First-principles data

rVV10 gives ordered W0.5Mo0.5Te2 (Pmma, no. 51) (uniaxial strain ε = +0.5% along [001]) a calculated VBM–CBM gap of 0.7 eV. MACE-MPA-0 (machine-learned potential) predicts that TaCo6Ge6 (P6/mmm, no. 191) (uniaxial strain ε = +1% along [1-100]) has a ΔE vs. the undeformed cell of 0.891 meV per atom and a uniaxial tensile stress (negative in compression) of 2.181 GPa. HSE06 predicts that CsTlClBr (P4mm) has a calculated VBM–CBM gap of 3.7 eV. SevenNet-0 (machine-learned potential) predicts that Al7P3As2Sb2 (R3m, no. 160) has a bulk modulus B of 66 GPa. SevenNet-0 (machine-learned potential) gives Cr4C3N (Pm-3m, no. 221) (remark: not the ground state) a stiffness matrix element C11 of 379.1 GPa, a stiffness matrix element C12 of 144.8 GPa and a stiffness matrix element C44 of -9.90 GPa. PBE predicts that silica (Ima2, no. 46) (under +3% shear between [001] and [100]) has an average distance from each atom to its closest neighbor of 1.631 Å, a minimum first-shell coordination distance d_min of Si of 1.625 Å and a largest Si–ligand distance in the first coordination shell of 1.642 Å. PW91 predicts that GaAlTe3 (C2/m) (remark: doubtful) has a density of electronic states g(E) within roughly 0.2 eV on either side of the Fermi level of 0.127 states/eV per atom. PBE predicts that Fe3AuC2 (P6/mmm, no. 191) has an E_f of 0.3 eV atom⁻¹. PET-MAD-S 1.6 (machine-learned potential) gives Ru2PtAg (P3m1, no. 156) ((0001) plane strained biaxially by +1.5%) a ΔE vs. the undeformed cell of 9.889 meV per atom and an average in-plane stress (tensile positive) of 6.931 GPa. MACE-MPA-0 (machine-learned potential) predicts that an ultrathin sheet of WSeTe (remark: without LO-TO splitting) has a highest Γ-point phonon frequency of 262 cm^-1. PBEsol predicts that Cs2LiBiCl6 (Fm-3m) has a mass density of 3.998 g/cm3, an average distance from each atom to its closest neighbor of 2.798 Å, a unit cell dimension a of 10.49 Å and a mean distance between the bismuth site and the 6 closest atoms of 2.691 Å. LDA gives Cd2BiBr (P-6m2) an atomic volume of 27 A^3/atom.